{"formula": "InGaAsP", "sg": "No. 160", "xc": "r²SCAN+rVV10 and r²SCAN", "remark": "signs depend on the cell's orientation", "piezoelectric stress coefficient e15 [C/m²]": 0.07, "piezoelectric stress coefficient e22 [C/m²]": 0.14, "piezoelectric stress coefficient e31 [C/m²]": 0.07, "piezoelectric stress coefficient e33 [C/m²]": -0.14}
{"formula": "Mg4P6ON12", "sg": "I-43m", "xc": "r2SCAN", "remark": "signs depend on the cell's orientation", "piezoelectric stress coefficient e14 [C/m²]": 0.20}
{"formula": "KCu(CO3)F", "sg": "No. 26", "xc": "r²SCAN and HSE06", "remark": "signs depend on the cell's orientation", "piezoelectric stress coefficient e15 [C/m²]": -0.04, "piezoelectric stress coefficient e24 [C/m²]": 0.39, "piezoelectric stress coefficient e31 [C/m²]": 0.03, "piezoelectric stress coefficient e32 [C/m²]": 0.46, "piezoelectric stress coefficient e33 [C/m²]": -0.10}
{"formula": "Cr4OF11", "sg": "P2", "xc": "r²SCAN+U and HSE06", "remark": "signs depend on the cell's orientation", "piezoelectric stress coefficient e34 [C/m²]": 0.02, "piezoelectric stress coefficient e36 [C/m²]": 0.00}
{"formula": "AgCuAl2Te4", "sg": "I-42m", "xc": "r²SCAN+rVV10 and r²SCAN", "remark": "signs depend on the cell's orientation", "piezoelectric stress coefficient e14 [C/m²]": 0.02, "piezoelectric stress coefficient e36 [C/m²]": -0.01}
{"formula": "K3Ta(O2)4", "sg": "No. 121", "xc": "r2SCAN", "remark": "signs depend on the cell's orientation", "piezoelectric stress coefficient e14 [C/m²]": -0.14, "piezoelectric stress coefficient e36 [C/m²]": -0.69}
{"formula": "Ca4Ta6O19", "sg": "I23", "xc": "r2SCAN", "remark": "signs depend on the cell's orientation", "piezoelectric stress coefficient e14 [C/m²]": -0.86}
{"formula": "La2YB10O19", "sg": "No. 5", "xc": "PBEsol", "remark": "signs depend on the cell's orientation", "piezoelectric stress coefficient e14 [C/m²]": -0.10, "piezoelectric stress coefficient e16 [C/m²]": 0.06, "piezoelectric stress coefficient e21 [C/m²]": 0.06, "piezoelectric stress coefficient e22 [C/m²]": 0.37, "piezoelectric stress coefficient e23 [C/m²]": 0.04, "piezoelectric stress coefficient e25 [C/m²]": 0.00}